Relaxed structures from a DFT study of these cases:
- an N vacancy with added 2 H near the interface of Al2O3 on GaN(0001)
- an N vacancy near the interface of Al2O3 on GaN(0001)

They can include metastable forms and reference structures, such as a clean host or a free molecule. Learned potentials proposed many of the starting structures, and made any amorphous part.

A periodic cell (Al52Ga75H6N74O79, charge +1), relaxed in r2SCAN:
286
Lattice="11.4785 0 0 -0.4415 11.47 0 -0.3313 -0.3754 23.6772" pbc="T T T"
N 0.782 10.066 0.047
N 8.78 2.432 0.132
N 2.58 3.993 0.085
N 11.008 4.734 0.123
N 0.384 1.654 0.206
N 4.613 6.293 0.188
N 6.93 8.628 0.167
N 3.894 9.388 0.186
N 6.548 0.213 0.264
N 1.627 7.063 0.257
N 9.96 7.72 0.331
N 9.159 10.869 0.306
N 5.809 3.329 0.409
Ga 2.188 2.195 0.737
Ga 5.204 1.487 0.813
Ga 10.53 2.969 0.785
Ga 4.318 4.517 0.842
Ga 1.247 5.229 0.814
Ga 6.388 6.88 0.79
Ga 3.396 7.617 0.838
Ga 2.538 10.645 0.752
Ga 10.97 11.318 0.822
Ga 8.32 0.727 0.892
Ga 7.722 3.919 0.945
Ga 9.515 5.802 0.919
Ga 0.271 8.322 0.852
Ga 8.671 9.058 0.919
Ga 5.646 9.88 0.852
N 2.131 2.204 2.697
N 10.525 2.962 2.741
N 6.535 6.784 2.728
N 2.545 10.632 2.714
N 8.302 0.692 2.813
N 5.197 1.44 2.752
N 4.321 4.493 2.775
N 1.247 5.256 2.754
N 3.431 7.575 2.77
N 0.353 8.333 2.778
N 8.727 9.086 2.834
N 5.649 9.865 2.783
N 10.961 11.371 2.758
N 7.447 3.726 2.869
N 9.657 6.022 2.862
Ga 6.529 0.181 3.424
Ga 3.435 0.932 3.389
Ga 0.372 1.689 3.385
Ga 5.664 3.221 3.402
Ga 2.558 3.976 3.402
Ga 10.971 4.736 3.436
Ga 7.872 5.525 3.442
Ga 4.76 6.286 3.393
Ga 1.669 7.043 3.412
Ga 10.071 7.809 3.434
Ga 6.958 8.575 3.428
Ga 3.869 9.366 3.395
Ga 0.804 10.109 3.415
Ga 9.189 10.876 3.427
Ga 8.774 2.462 3.46
N 3.431 0.93 5.335
N 0.36 1.684 5.337
N 5.649 3.221 5.348
N 2.547 3.979 5.349
N 4.765 6.294 5.335
N 3.871 9.357 5.339
N 6.53 0.178 5.358
N 8.763 2.455 5.396
N 10.957 4.736 5.381
N 7.853 5.531 5.376
N 1.666 7.037 5.354
N 10.07 7.813 5.377
N 6.968 8.587 5.365
N 0.793 10.1 5.355
N 9.19 10.875 5.369
Ga -0.08 -0.094 6.008
Ga 8.299 0.668 6.01
Ga 5.194 1.442 5.983
Ga 2.112 2.195 6
Ga 10.53 2.953 6.022
Ga 7.419 3.736 5.986
Ga 4.322 4.5 5.956
Ga 1.235 5.258 6.017
Ga 9.627 6.024 5.996
Ga 6.532 6.803 5.989
Ga 3.432 7.568 5.967
Ga 0.352 8.319 6.009
Ga 8.749 9.088 6.002
Ga 5.637 9.867 5.988
Ga 2.547 10.623 5.996
N 5.179 1.442 7.921
N 7.419 3.733 7.933
N 4.32 4.508 7.892
N 9.615 6.015 7.941
N 6.542 6.815 7.922
N 3.427 7.569 7.908
N 8.764 9.085 7.946
N 5.634 9.879 7.93
N 2.534 10.62 7.937
N -0.075 -0.107 7.958
N 8.293 0.658 7.953
N 2.101 2.191 7.952
N 10.528 2.945 7.971
N 1.224 5.256 7.979
N 0.352 8.305 7.955
Ga 5.637 3.225 8.522
Ga 2.577 3.972 8.549
Ga 4.768 6.3 8.5
Ga 6.979 8.615 8.54
Ga 6.511 0.198 8.589
Ga 3.428 0.92 8.591
Ga 0.352 1.654 8.636
Ga 8.743 2.444 8.56
Ga 10.912 4.744 8.596
Ga 7.846 5.526 8.57
Ga 1.682 7.052 8.588
Ga 10.069 7.785 8.597
Ga 3.865 9.354 8.551
Ga 0.79 10.075 8.62
Ga 9.197 10.871 8.6
N 4.777 6.32 10.414
N 6.478 0.252 10.542
N 3.397 0.91 10.541
N 8.745 2.445 10.493
N 5.628 3.239 10.45
N 2.606 3.965 10.503
N 7.814 5.529 10.529
N 10.07 7.752 10.546
N 6.986 8.662 10.467
N 3.855 9.364 10.485
N 9.213 10.88 10.543
N 0.341 1.618 10.619
N 10.883 4.739 10.568
N 1.7 7.023 10.567
N 0.795 10.011 10.577
Ga 7.395 3.713 11.04
Ga 1.234 5.208 11
Ga 10.485 2.919 11.133
Ga 4.378 4.558 11.058
Ga 6.505 6.86 11.074
Ga 3.488 7.581 11.095
Ga 8.771 9.103 11.101
Ga 5.628 9.915 11.075
Ga 8.281 0.666 11.193
Ga 5.121 1.519 11.19
Ga 2.115 2.199 11.167
Ga 0.341 8.231 11.249
Ga 2.533 10.593 11.19
Ga 9.54 6.018 11.264
Ga -0.513 11.26 11.301
H 8.331 0.622 12.727
O 1.157 5.009 12.833
O 6.565 7.371 12.839
O 7.32 3.333 12.859
O 4.833 4.814 12.88
O 3.869 7.495 12.898
O 9.061 8.951 12.93
O 5.314 9.985 12.885
O 4.677 1.996 12.974
O 1.822 2.409 12.999
O 10.425 2.985 13.071
O 9.043 6.139 13.117
O -0.26 10.685 13.095
O 2.541 10.796 13.064
O 0.234 7.842 13.153
Al 5.618 3.34 13.708
Al 8.121 7.657 13.652
Al 8.758 2.877 13.841
Al 0.555 3.559 13.765
Al 5.279 8.374 13.802
Al 4.039 6.045 13.916
Al 0.867 6.371 13.911
Al 4.13 10.872 13.941
Al 10.564 9.171 14.063
Al 1.131 11.11 14.277
Al 2.95 2.35 14.378
O 8.675 1.332 14.755
O -0.261 5.228 14.803
O 2.436 6.206 14.764
O 6.959 8.624 14.845
O 4.103 3.662 14.905
Al 9.381 5.742 14.867
O 5.568 0.447 14.965
O 4.227 9.407 14.975
O 3.094 0.693 15.139
O 8.985 4.021 15.121
O 5.077 6.851 15.073
O 9.7 7.631 15.087
O 0.432 0.761 15.163
O 6.64 2.962 15.193
O 0.73 9.613 15.233
O 9.448 10.231 15.22
O 1.413 3.109 15.318
Al 10.158 0.482 15.355
Al 7.037 1.171 15.562
O 7.567 5.971 15.581
Al 7.958 9.636 15.928
Al 6.51 7.318 16.103
Al 7.479 4.234 16.175
Al 4.524 0.812 16.434
Al 2.421 6.505 16.5
O 7.258 11.091 16.549
Al 0.631 1.975 16.567
Al 4.296 3.969 16.62
Al -0.124 5.06 16.593
Al 4.072 9.158 16.66
O 10.344 1.424 16.835
O 9.755 5.828 16.904
O 0.749 6.501 16.91
O 2.592 8.219 16.886
Al 0.985 9.115 16.893
Al 9.653 7.628 16.976
O 3.781 2.349 17.124
O 7.99 8.26 17.061
O 6.137 1.433 17.182
O 5.894 4.604 17.15
O 5.351 8.085 17.344
O 3.201 5.188 17.39
O 10.777 8.925 17.444
O 0.003 3.55 17.481
O 3.967 10.762 17.45
O 8.494 3.817 17.701
Al 9.549 2.451 17.992
Al 7.137 0.359 18.054
O 1.517 1.361 18.08
O 1.552 9.868 18.498
Al 9.089 5.378 18.566
Al 3.069 2.238 18.709
O 8.468 1.205 18.751
Al 5.837 4.756 18.899
O 9.693 7.213 18.967
Al 5.069 7.724 19.053
Al 10.255 9.31 19.119
Al 1.514 -0.038 19.249
O 2.106 3.649 19.306
Al 2.92 5.304 19.331
O 4.638 6.05 19.329
Al 4.072 10.673 19.346
O 5.895 10.807 19.253
O 4.795 3.362 19.353
Al 0.275 3.495 19.381
O 10.667 4.958 19.424
O 3.738 8.831 19.434
O 8.665 10.132 19.355
O -0.648 11.035 19.364
O 10.542 2.21 19.493
O 7.469 5.271 19.484
O 1.66 6.627 19.469
O 3.388 0.658 19.589
Al 9.824 0.515 19.693
Al 1.933 8.437 19.654
Al -0.219 6.667 19.814
Al 7.099 9.697 19.882
O 6.492 8.096 19.953
O 0.097 8.503 20.086
Al 5.184 2.981 21.01
O 1.61 -0.263 21.168
O 3.094 5.101 21.244
O 0.544 3.654 21.302
Al 7.546 5.161 21.267
O 3.979 10.633 21.313
O 9.243 0.639 21.418
O 6.617 2.118 21.405
O 5.791 4.71 21.478
O 10.747 6.3 21.548
O 2.033 8.649 21.471
O 3.554 2.349 21.566
O 8.846 3.926 21.595
O 7.234 9.746 21.648
Al 3.216 0.486 21.702
O 7.975 6.84 21.73
O 4.819 7.617 21.751
O 9.993 9.218 21.771
Al 0.469 9.582 21.784
Al 2.261 3.652 21.877
Al 10.585 4.517 21.945
Al 6.609 8.063 21.919
Al 8.268 2.141 21.952
Al 4.476 5.874 22.023
Al 3.66 9.006 22.007
Al 9.59 7.473 22.188
Al 8.751 10.469 22.167
H 6.224 -0.185 22.92
H 0.033 1.261 22.862
H 1.304 6.719 22.915
H 5.685 2.872 23.097
H 6.782 5.615 23.409
N 3.153 0.553 23.673

A periodic cell (Al52Ga75H6N74O79, charge -3), relaxed in r2SCAN:
286
Lattice="11.4785 0 0 -0.4415 11.47 0 -0.3313 -0.3754 23.6772" pbc="T T T"
N 0.795 10.119 0.014
N 8.726 2.467 0.088
N 2.505 4.044 0.075
N 4.758 6.313 0.134
N 6.541 0.172 0.222
N 0.316 1.736 0.186
N 10.866 4.857 0.154
N 6.973 8.57 0.152
N 3.909 9.384 0.185
N 1.682 7.088 0.251
N 10.084 7.911 0.288
N 9.161 10.918 0.27
Ga 5.128 1.46 0.645
Ga 7.249 3.708 0.601
Ga 2.15 2.228 0.694
Ga 4.348 4.512 0.718
Ga 2.539 10.639 0.741
Ga 10.439 3.064 0.786
Ga 1.179 5.277 0.807
Ga 3.503 7.576 0.809
Ga 0.357 8.392 0.838
Ga 5.679 9.822 0.834
Ga 10.971 11.374 0.79
Ga 8.301 0.749 0.851
Ga 9.375 6.149 0.885
Ga 6.802 6.716 0.906
Ga 8.696 9.113 0.892
H 6.491 5.09 1.02
N 5.197 1.461 2.637
N 2.127 2.22 2.661
N 10.517 2.991 2.729
N 7.45 3.713 2.682
N 4.333 4.506 2.688
N 1.244 5.281 2.742
N 3.449 7.579 2.748
N 2.553 10.641 2.701
N 10.967 11.396 2.731
N 8.301 0.701 2.774
N 9.662 6.049 2.849
N 0.371 8.359 2.772
N 8.739 9.114 2.816
N 5.661 9.875 2.767
N 6.545 6.84 2.852
Ga 3.448 0.957 3.335
Ga 5.674 3.237 3.317
Ga 2.576 3.997 3.345
Ga 6.516 0.207 3.365
Ga 0.369 1.719 3.357
Ga 8.749 2.49 3.391
Ga 10.965 4.768 3.408
Ga 7.868 5.505 3.384
Ga 4.778 6.29 3.362
Ga 1.687 7.063 3.393
Ga 10.081 7.833 3.426
Ga 3.881 9.37 3.372
Ga 0.81 10.136 3.405
Ga 9.194 10.902 3.405
Ga 6.974 8.608 3.451
N 6.528 0.195 5.319
N 3.44 0.946 5.297
N 0.362 1.703 5.316
N 8.755 2.472 5.348
N 5.658 3.233 5.288
N 2.558 3.994 5.31
N 7.861 5.518 5.346
N 4.763 6.297 5.324
N 1.674 7.055 5.342
N 3.879 9.366 5.326
N 0.796 10.12 5.349
N 10.962 4.751 5.363
N 10.074 7.831 5.374
N 6.981 8.614 5.388
N 9.195 10.895 5.354
Ga 4.329 4.506 5.93
Ga -0.077 -0.071 5.996
Ga 8.297 0.689 5.979
Ga 5.199 1.462 5.951
Ga 2.119 2.213 5.968
Ga 10.522 2.969 5.992
Ga 7.417 3.741 5.968
Ga 1.243 5.268 5.99
Ga 9.626 6.032 5.976
Ga 6.539 6.805 5.956
Ga 3.441 7.575 5.958
Ga 0.36 8.334 6
Ga 8.759 9.111 6.003
Ga 5.64 9.889 5.978
Ga 2.558 10.641 5.975
N 8.291 0.673 7.938
N 5.181 1.458 7.906
N 2.104 2.204 7.935
N 7.414 3.742 7.927
N 4.324 4.515 7.882
N 9.615 6.026 7.934
N 6.545 6.824 7.91
N 3.431 7.581 7.91
N 5.634 9.897 7.93
N 2.538 10.633 7.929
N -0.074 -0.091 7.954
N 10.519 2.956 7.953
N 1.227 5.266 7.964
N 0.355 8.318 7.955
N 8.769 9.101 7.953
Ga 5.636 3.236 8.526
Ga 2.577 3.984 8.542
Ga 4.773 6.307 8.493
Ga 6.979 8.626 8.529
Ga 3.867 9.367 8.548
Ga 6.511 0.215 8.583
Ga 3.429 0.935 8.581
Ga 0.352 1.675 8.625
Ga 8.742 2.456 8.555
Ga 10.916 4.752 8.586
Ga 7.848 5.535 8.566
Ga 1.683 7.058 8.585
Ga 10.072 7.792 8.597
Ga 0.793 10.091 8.616
Ga 9.197 10.889 8.594
N 4.781 6.327 10.422
N 6.475 0.266 10.547
N 3.402 0.919 10.547
N 8.741 2.452 10.501
N 5.627 3.248 10.468
N 2.609 3.973 10.509
N 7.813 5.535 10.541
N 6.985 8.675 10.469
N 3.857 9.374 10.493
N 9.213 10.89 10.545
N 0.337 1.627 10.624
N 10.879 4.742 10.572
N 1.7 7.025 10.58
N 10.069 7.754 10.557
N 0.799 10.017 10.585
Ga 1.228 5.208 11.007
Ga 10.482 2.927 11.147
Ga 7.396 3.72 11.059
Ga 4.376 4.569 11.077
Ga 6.509 6.876 11.073
Ga 3.487 7.589 11.098
Ga 8.774 9.11 11.095
Ga 5.626 9.931 11.081
Ga 8.28 0.672 11.195
Ga 5.115 1.531 11.209
Ga 2.11 2.207 11.162
Ga 2.535 10.604 11.201
Ga 9.54 6.017 11.284
Ga 0.341 8.233 11.259
Ga -0.51 11.269 11.302
H 8.309 0.617 12.731
O 1.13 4.993 12.85
O 6.566 7.391 12.848
O 7.311 3.337 12.891
O 4.815 4.813 12.923
O 3.878 7.52 12.909
O 9.063 8.962 12.936
O 5.32 10.01 12.903
O 4.665 2.014 13.017
O 1.841 2.399 13.007
O 10.421 2.977 13.108
O -0.255 10.678 13.106
O 2.551 10.81 13.091
O 9.01 6.133 13.16
O 0.215 7.832 13.184
Al 8.125 7.672 13.659
Al 5.621 3.35 13.763
Al 0.569 3.53 13.781
Al 5.286 8.395 13.813
Al 8.752 2.894 13.881
Al 4.035 6.073 13.925
Al 0.843 6.352 13.93
Al 4.138 10.897 13.976
Al 10.567 9.174 14.068
Al 1.137 11.105 14.286
Al 2.992 2.349 14.377
O 8.678 1.334 14.772
O -0.281 5.234 14.842
O 2.431 6.199 14.762
Al 9.347 5.74 14.917
O 6.963 8.625 14.863
O 5.576 0.467 15.003
O 4.143 3.635 14.988
O 4.247 9.422 14.998
O 5.075 6.867 15.085
O 9.649 7.635 15.113
O 3.12 0.707 15.178
O 0.458 0.765 15.159
O 6.652 2.967 15.244
O 8.961 4.027 15.17
O 0.727 9.606 15.238
O 9.454 10.243 15.222
Al 10.184 0.495 15.349
O 1.452 3.103 15.319
Al 7.049 1.173 15.601
O 7.52 5.943 15.685
Al 7.97 9.641 15.939
Al 6.499 7.326 16.136
Al 7.456 4.215 16.289
Al 4.529 0.839 16.497
Al 2.428 6.495 16.501
Al 0.688 1.978 16.591
Al -0.145 5.086 16.637
O 7.264 11.087 16.564
Al 4.326 3.957 16.714
Al 4.08 9.161 16.685
O 10.379 1.427 16.819
O 9.734 5.84 16.938
O 0.748 6.533 16.9
O 2.606 8.21 16.859
Al 0.98 9.07 16.888
Al 9.621 7.626 17.016
O 7.973 8.281 17.087
O 6.167 1.429 17.22
O 3.823 2.354 17.263
O 5.907 4.505 17.36
O 3.209 5.202 17.396
O 5.346 8.073 17.364
O 10.768 8.91 17.437
O 0.011 3.548 17.461
O 4 10.76 17.466
O 8.538 3.805 17.74
Al 9.609 2.454 17.988
Al 7.17 0.356 18.088
O 1.542 1.381 18.092
O 1.56 9.848 18.459
Al 9.081 5.358 18.637
O 8.526 1.196 18.725
Al 3.256 2.307 18.942
O 9.687 7.236 18.991
Al 5.079 7.686 19.078
Al 10.265 9.303 19.122
Al 1.537 -0.031 19.189
Al 5.837 4.641 19.181
O 2.11 3.689 19.3
O 10.741 4.998 19.343
O 8.675 10.126 19.323
O 5.927 10.782 19.265
O -0.63 11.021 19.287
Al 0.305 3.501 19.379
Al 2.916 5.319 19.363
O 4.621 6.026 19.36
O 1.678 6.653 19.449
O 3.756 8.829 19.41
Al 4.105 10.664 19.369
O 10.603 2.193 19.471
O 3.395 0.592 19.578
O 4.761 3.266 19.635
O 7.525 5.202 19.595
Al 1.953 8.453 19.647
Al 9.872 0.51 19.668
Al -0.196 6.679 19.802
O 6.538 8.047 19.926
Al 7.128 9.65 19.863
O 0.123 8.505 20.065
O 1.571 -0.291 21.107
O 6.759 2.177 21.245
O 0.528 3.683 21.294
O 3.048 5.138 21.271
O 3.974 10.638 21.318
O 9.305 0.623 21.386
O 9.061 3.82 21.413
O 5.773 4.806 21.404
Al 7.61 5.005 21.422
O 3.328 2.287 21.486
Al 5.21 2.936 21.517
O 10.763 6.314 21.523
O 2.049 8.66 21.46
O 7.262 9.709 21.626
Al 3.135 0.466 21.673
O 4.829 7.663 21.695
O 10.004 9.241 21.697
O 7.993 6.785 21.779
Al 0.471 9.587 21.763
Al 8.356 2.158 21.878
Al 2.219 3.668 21.879
Al 6.637 8.019 21.92
Al 10.603 4.538 21.973
Al 4.471 5.916 21.987
Al 3.671 9.019 22.02
Al 8.765 10.472 22.139
Al 9.605 7.494 22.16
H -0.041 1.34 22.842
H 6.25 -0.248 22.879
H 1.352 6.736 22.908
H 7.482 4.36 23
N 5.166 2.79 23.528
N 3.058 0.513 23.627

A periodic cell (Al52Ga75H6N74O79, charge -2, net moment 1 μB), relaxed in r2SCAN:
286
Lattice="11.4785 0 0 -0.4415 11.47 0 -0.3313 -0.3754 23.6772" pbc="T T T"
N 0.794 10.119 0.023
N 8.725 2.466 0.096
N 2.504 4.043 0.08
N 4.758 6.312 0.143
N 6.54 0.172 0.23
N 0.315 1.735 0.196
N 10.865 4.855 0.16
N 6.972 8.567 0.159
N 3.906 9.384 0.19
N 1.68 7.087 0.259
N 10.081 7.908 0.296
N 9.159 10.916 0.278
Ga 5.128 1.46 0.647
Ga 7.249 3.712 0.598
Ga 2.149 2.228 0.697
Ga 4.346 4.511 0.722
Ga 2.538 10.638 0.743
Ga 10.438 3.064 0.79
Ga 1.179 5.276 0.809
Ga 3.502 7.576 0.811
Ga 0.354 8.391 0.842
Ga 5.677 9.82 0.835
Ga 10.968 11.372 0.794
Ga 8.3 0.748 0.855
Ga 9.374 6.145 0.888
Ga 6.796 6.715 0.909
Ga 8.694 9.11 0.895
H 6.487 5.087 1.036
N 5.197 1.461 2.643
N 2.127 2.22 2.667
N 10.518 2.99 2.736
N 7.451 3.713 2.69
N 4.332 4.505 2.695
N 1.245 5.279 2.748
N 2.554 10.64 2.707
N 10.968 11.395 2.738
N 8.302 0.701 2.78
N 3.448 7.579 2.754
N 0.371 8.358 2.778
N 8.739 9.113 2.822
N 5.66 9.875 2.771
N 9.662 6.048 2.856
N 6.544 6.839 2.858
Ga 3.448 0.957 3.336
Ga 5.675 3.238 3.317
Ga 2.575 3.996 3.347
Ga 6.516 0.207 3.365
Ga 0.37 1.718 3.358
Ga 8.75 2.49 3.392
Ga 10.965 4.768 3.41
Ga 7.868 5.506 3.383
Ga 4.777 6.291 3.363
Ga 1.686 7.062 3.394
Ga 10.081 7.832 3.426
Ga 3.882 9.369 3.372
Ga 0.81 10.135 3.406
Ga 9.195 10.901 3.406
Ga 6.975 8.607 3.451
N 6.53 0.196 5.32
N 3.44 0.947 5.3
N 0.363 1.702 5.32
N 5.659 3.234 5.291
N 2.558 3.994 5.314
N 7.863 5.519 5.347
N 4.764 6.298 5.327
N 1.675 7.054 5.346
N 3.879 9.367 5.328
N 8.758 2.472 5.351
N 10.964 4.751 5.368
N 10.076 7.831 5.376
N 6.982 8.615 5.39
N 0.798 10.119 5.352
N 9.198 10.895 5.356
Ga 5.2 1.462 5.948
Ga 4.331 4.506 5.928
Ga -0.075 -0.071 5.997
Ga 8.299 0.689 5.976
Ga 2.12 2.213 5.969
Ga 10.525 2.969 5.992
Ga 7.42 3.742 5.964
Ga 1.244 5.268 5.992
Ga 9.627 6.032 5.973
Ga 6.541 6.805 5.953
Ga 3.442 7.575 5.957
Ga 0.361 8.334 5.999
Ga 8.761 9.111 6.002
Ga 5.642 9.889 5.975
Ga 2.558 10.641 5.974
N 8.296 0.673 7.933
N 5.184 1.458 7.902
N 2.106 2.205 7.936
N 7.419 3.742 7.922
N 4.325 4.515 7.879
N 9.618 6.027 7.932
N 6.549 6.823 7.908
N 3.434 7.581 7.91
N 5.637 9.896 7.925
N 2.541 10.634 7.927
N -0.069 -0.09 7.955
N 10.525 2.955 7.955
N 1.23 5.266 7.967
N 0.358 8.318 7.955
N 8.773 9.101 7.951
Ga 5.641 3.237 8.518
Ga 2.581 3.983 8.542
Ga 4.776 6.306 8.49
Ga 6.982 8.625 8.525
Ga 3.87 9.369 8.544
Ga 6.515 0.214 8.574
Ga 3.432 0.936 8.58
Ga 0.357 1.674 8.627
Ga 8.745 2.456 8.552
Ga 10.917 4.753 8.584
Ga 7.851 5.535 8.562
Ga 1.687 7.059 8.583
Ga 10.075 7.792 8.594
Ga 0.797 10.09 8.615
Ga 9.201 10.889 8.592
N 4.785 6.325 10.418
N 6.484 0.263 10.531
N 3.405 0.921 10.541
N 8.746 2.454 10.495
N 5.632 3.251 10.454
N 2.611 3.975 10.507
N 7.817 5.536 10.534
N 6.989 8.674 10.463
N 3.86 9.377 10.487
N 9.219 10.891 10.541
N 0.346 1.63 10.625
N 10.882 4.744 10.566
N 1.704 7.028 10.574
N 10.073 7.755 10.552
N 0.804 10.019 10.582
Ga 1.232 5.212 11.004
Ga 10.485 2.928 11.145
Ga 7.398 3.721 11.054
Ga 4.381 4.565 11.073
Ga 6.514 6.875 11.072
Ga 3.493 7.591 11.091
Ga 8.777 9.112 11.094
Ga 5.632 9.932 11.075
Ga 8.284 0.673 11.19
Ga 5.131 1.527 11.192
Ga 2.121 2.209 11.175
Ga 2.54 10.607 11.201
Ga 9.542 6.02 11.279
Ga 0.344 8.235 11.256
Ga -0.505 11.27 11.302
H 8.313 0.618 12.725
O 1.123 5.005 12.841
O 6.574 7.39 12.843
O 7.314 3.345 12.881
O 4.802 4.797 12.919
O 3.886 7.523 12.898
O 9.069 8.962 12.929
O 5.325 10.016 12.893
O 4.716 1.973 12.984
O 1.844 2.42 13.014
O 10.416 2.984 13.096
O 9.024 6.132 13.147
O -0.251 10.686 13.101
O 2.552 10.813 13.085
O 0.221 7.835 13.172
Al 8.134 7.672 13.66
Al 5.616 3.325 13.753
Al 0.551 3.553 13.784
Al 5.292 8.403 13.81
Al 8.744 2.894 13.879
Al 4.043 6.077 13.914
Al 0.846 6.36 13.931
Al 4.145 10.911 13.965
Al 10.57 9.18 14.069
Al 1.138 11.104 14.293
Al 2.935 2.358 14.431
O 2.439 6.196 14.749
O 8.676 1.331 14.763
O -0.274 5.225 14.835
Al 9.351 5.737 14.913
O 6.965 8.628 14.856
O 5.571 0.47 15.01
O 4.14 3.604 14.983
O 4.251 9.431 14.987
O 5.079 6.869 15.076
O 9.649 7.632 15.102
O 3.106 0.705 15.18
O 0.454 0.763 15.167
O 6.657 2.966 15.232
O 8.965 4.026 15.165
O 0.721 9.598 15.231
O 9.452 10.244 15.218
O 1.43 3.108 15.325
Al 10.178 0.496 15.354
Al 7.048 1.173 15.602
O 7.524 5.945 15.672
Al 7.967 9.645 15.938
Al 6.502 7.328 16.131
Al 7.456 4.217 16.281
Al 4.528 0.839 16.501
Al 2.439 6.5 16.49
Al 0.671 1.98 16.606
Al -0.136 5.093 16.637
O 7.265 11.091 16.565
Al 4.324 3.952 16.71
Al 4.085 9.167 16.676
O 10.366 1.441 16.819
O 2.615 8.214 16.847
O 9.739 5.84 16.931
O 0.75 6.556 16.863
Al 0.978 9.052 16.883
Al 9.618 7.625 17.014
O 7.971 8.28 17.079
O 6.166 1.435 17.221
O 3.815 2.352 17.262
O 5.905 4.506 17.35
O 3.203 5.198 17.386
O 5.346 8.074 17.359
O 10.762 8.911 17.432
O 0.022 3.559 17.466
O 4 10.761 17.467
O 8.533 3.81 17.736
Al 9.59 2.452 17.998
Al 7.163 0.356 18.091
O 1.536 1.382 18.097
O 1.554 9.839 18.456
Al 9.079 5.36 18.636
O 8.517 1.193 18.735
Al 3.252 2.305 18.945
O 9.682 7.233 18.987
Al 5.076 7.686 19.073
Al 10.264 9.306 19.117
Al 1.535 -0.036 19.188
Al 5.834 4.64 19.173
O 2.11 3.688 19.309
O 10.735 4.998 19.349
O 8.673 10.124 19.332
O 5.923 10.78 19.267
O -0.633 11.023 19.287
Al 0.302 3.502 19.381
Al 2.911 5.321 19.364
O 4.618 6.024 19.355
O 1.668 6.652 19.44
O 3.752 8.826 19.415
Al 4.102 10.66 19.372
O 10.595 2.196 19.472
O 3.39 0.589 19.581
O 4.762 3.264 19.634
O 7.52 5.2 19.595
Al 1.947 8.451 19.649
Al 9.869 0.509 19.674
Al -0.204 6.679 19.807
O 6.532 8.047 19.93
Al 7.125 9.65 19.869
O 0.115 8.505 20.068
O 1.567 -0.294 21.112
O 6.756 2.172 21.256
O 0.524 3.68 21.3
O 3.044 5.142 21.275
O 3.969 10.637 21.324
O 9.306 0.622 21.395
O 9.055 3.819 21.421
O 5.769 4.804 21.412
Al 7.605 5.005 21.42
O 3.329 2.287 21.492
Al 5.208 2.936 21.518
O 10.76 6.314 21.53
O 2.042 8.654 21.465
O 7.26 9.707 21.632
Al 3.132 0.464 21.674
O 4.826 7.661 21.705
O 10.005 9.24 21.712
O 7.989 6.784 21.785
Al 0.466 9.585 21.767
Al 8.354 2.156 21.884
Al 2.217 3.668 21.879
Al 6.633 8.017 21.922
Al 10.6 4.537 21.975
Al 4.468 5.915 21.992
Al 3.666 9.016 22.022
Al 8.763 10.47 22.144
Al 9.602 7.493 22.167
H 6.249 -0.247 22.888
H -0.043 1.339 22.852
H 1.35 6.736 22.916
H 7.48 4.36 23.006
N 5.165 2.791 23.537
N 3.056 0.514 23.634
